Simulation summary

Within ωB97M-V//ωB97X-D3(BJ), the gas-phase dissociation MeSH → CH3 + SH (parent molecule: methanethiol) (remark: not checked against measurements) is found to have a BDE(0 K) of 3.17 eV.